elementary step CH3OH* → CH2OH* + H* over Mo(110) in the presence of 1.7 adsorbed PhEt molecules per nm², 1.75 nm² cell, PhEt: ethylbenzene by harmonic transition-state theory on optB88-vdW//rev-vdW-DF2 (remark: the same calculation in rev-vdW-DF2 missed its lab check on clean surfaces' barriers; the search may have missed a lower arrangement of the layer; any barrier to entering the layer is left out) → log10 of the reactive sticking coefficient at 300 °C, neglecting site blocking by the layer -3.5
the reaction Ru(PhEt)(chd)* → Ru(cyclo[CH2CHCHCHCHCH])(PhEt)* + H* on Ru(0001) precovered with 1.3 PhEt per nm², 1.59 nm² cell, PhEt: ethylbenzene, chd: 1,3-cyclohexadiene by harmonic transition-state theory on RPBE//rev-vdW-DF2 (remark: any barrier to entering the layer is left out; may be too fast, as any rise to the separated fragments isn't counted) → log10 of the reactive sticking coefficient at 300 °C, neglecting site blocking by the layer -18.9